Q: What does HSE06 hybrid DFT give for Ti4N2PAs (space group P-6m2)?
A: The mean atomic volume is 12.2 Å³/atom.

Task: estimate the r2SCAN+rVV10 result for ZnAlAsO (space group Pca2_1).
Answer: mean atomic volume 16.3 Å³/atom

Task: estimate the DFT-LDA result for Sn2Si2CGe3 (space group Amm2) (at 8 GPa).
Answer: mean atomic volume 18.9 Å³/atom

Q: What does MACE-MPA-0 (machine-learned potential) give for Ga3AlP4 (space group Pm)?
A: The mean atomic volume is 21.0 Å³/atom.

Q: What does HISS give for InGa2BP4 (space group R3m)?
A: The mean atomic volume is 19.1 Å³/atom.

Q: What does DFT (PBEsol) give for CsICl6 (space group R-3m)?
A: The mean atomic volume is 32.0 Å³/atom.

Task: estimate the rVV10 result for TlGaSSe (space group P6_3mc).
Answer: mean atomic volume 27.0 Å³/atom

Task: estimate the TM result for HfAuCu (space group P4/nmm).
Answer: mean atomic volume 16.4 Å³/atom